{"compound": "PaNi2YO6", "space_group": "P2_1/c, #14", "method": "hybrid DFT (HSE06)", "calculated minimum direct band gap [eV]": 4.22, "calculated band gap with SOC [eV]": 4.14}
{"compound": "MgFeGe2O6", "space_group": "P21/c", "method": "r2SCAN+U", "conduction-band effective mass [m0]": 0.39}
{"compound": "NiRb2HCl6", "space_group": "C2/m, #12", "method": "r2SCAN+U+rVV10", "net magnetization [μB per atom]": 0.00}
{"compound": "VPbCsS4", "space_group": "P2_1/m, #11", "method": "r2SCAN+rVV10", "enthalpy of formation [eV atom⁻¹]": -1.07}
{"compound": "V3Mg2O8", "space_group": "P6_3mc, #186", "method": "r2SCAN+U", "bulk modulus divided by modulus of rigidity": 2.20, "longitudinal sound velocity [km/s]": 7.83, "transverse speed of sound [km/s]": 4.17, "average elastic wave velocity vm [km/s]": 4.66, "characteristic Debye temperature Θ [K]": 632, "minimum lattice thermal conductivity [W m⁻¹ K⁻¹]": 1.9}
{"compound": "Ba2ScPd4Sb3", "space_group": "P-4m2", "method": "DFT (r2SCAN)", "absorptive part of the interband relative permittivity at 0.5 eV": 41, "absorptive part of the interband relative permittivity at 0.75 eV": 29, "absorptive part of the interband relative permittivity at 1 eV": 20, "absorptive part of the interband relative permittivity at 1.25 eV": 16, "absorptive part of the interband relative permittivity at 1.5 eV": 16, "absorptive part of the interband relative permittivity at 2 eV": 9.5}
{"compound": "CuPt3La4", "space_group": "Pmm2, #25", "method": "DFT (r2SCAN)", "enthalpy of formation [eV atom⁻¹]": -1.00}
{"compound": "C4H4Br2O2", "space_group": "Pbca, #61", "method": "r2SCAN+rVV10", "carbon 2p occupation number per atom": 2.4, "occupied C 2p band centre relative to the VBM [eV]": -5.57, "hydrogen 1s occupation number per atom": 0.6, "occupied H 1s band centre relative to the VBM [eV]": -5.68, "oxygen 2p occupation number per atom": 4.5, "occupied O 2p band centre relative to the VBM [eV]": -3.93}
{"compound": "GaF2", "space_group": "C2/c, #15", "method": "DFT (r2SCAN)", "elastic stiffness C44 [GPa]": 47.2, "elastic stiffness C55 [GPa]": 24.6, "elastic stiffness C66 [GPa]": 26.5, "elastic stiffness C15 [GPa]": 8.6, "elastic stiffness C25 [GPa]": -1.5, "elastic stiffness C35 [GPa]": -12.8}
{"compound": "CdAuYb", "space_group": "Pnma, #62", "method": "DFT (r2SCAN)", "width of the hyperbolic region [eV]": 0.00, "mean imaginary dielectric constant ε₂ due to interband transitions at wavelengths of 800 to 2500 nm": 51}
{"compound": "RhFeTa4", "space_group": "P4/mcc, #124", "method": "DFT (r2SCAN)", "magnetic moment on the tantalum atom [μB]": -0.08, "magnetic moment on the iron atom [μB]": 1.39, "magnetic moment on the rhodium atom [μB]": -0.04}
{"compound": "Ag2PdCa4", "space_group": "R-3m, #166", "method": "DFT (r2SCAN)", "reflection dip wavelength λ_dip [nm]": 440, "reflectance at the dip [%]": 46}